First-principles data

According to SOGGA, LaNiO3 [Imma] ((001) plane strained biaxially by -3%) has a density of states N(E) averaged over approximately EF ± 0.2 eV of 0.305 states/eV per atom, a strain energy Es of 19.08 meV/atom and a mean biaxial stress (tension positive) of -9.710 GPa. According to DFT-r2SCAN, Ge3Si13 [R3m] has a formation energy of 0.01 eV atom⁻¹. At the revTPSS level, ZrO2 [Pca21] (-3% biaxial strain in the (010) plane) shows a computed band gap of 4.04 eV. In the lab, ZrO2 (phase not stated) shows a band gap of 5.8 eV (gate oxide). At the DFT-r2SCAN level, BaZrSe3 [I4/mcm] shows a volume per atom of 28.5 Å³/atom. At the DFT-PBEsol level, Cs2LiRhF6 [P-3m1] ([11-20] axis strained uniaxially by +1%) (remark: doubtful) shows a me* of 7.07 m_0. At the rSCAN level, K3RbCdP2 [R3m] shows a me* of 0.28 m_0. At the PET-OMat-S (machine-learned potential) level, ZrPdGa [P63/mmc] (remark: without LO-TO splitting) shows a highest optical phonon frequency at Γ of 240 cm-1. According to PET-MAD-S 1.6 (machine-learned potential), Cd3Zn3Se5Te [P3m1] ((0001) plane strained biaxially by -0.8%) has a strain energy Es of 0.982 meV/atom and a mean biaxial stress (tension positive) of -0.745 GPa. According to DFT-r2SCAN, ZrNH [F-43m] has a cell length a of 5.008 angstrom, a density of 5.618 g cm⁻³ and an avg. NN distance rNN of 2.169 angstrom. At the DFT-PBEsol level, Ti2CrIr2CuGa2 [Fmm2] shows a net magnetic moment μ of 0.11 μB per atom. At the DFT-r2SCAN level, Ca2CrP3 [P-1] (remark: without LO-TO splitting) shows a highest optical phonon frequency at Γ of 475 cm-1. According to DFT-HSE06, Hg2GeSiP4 [I-4] has a volume per atom of 21.7 Å³/atom. According to vdW-DF-cx, Li3VSe4 [Imm2] has a net magnetic moment μ of 0.06 μB per atom. At the DFT-r2SCAN level, Ti3N2 [R-3c] (constrained to the Zr3N2 lattice) shows a density of states N(E) averaged over approximately EF ± 0.2 eV of 0.581 states/eV per atom. According to DFT-HSE06, YB6 [Pm-3m] ((110) plane strained biaxially by +1%) has a computed band gap of 0.00 eV. At the MVS level, In3Ga5N5As3 [Pmm2] shows a density of states N(E) averaged over approximately EF ± 0.4 eV of 0.056 states/eV per atom.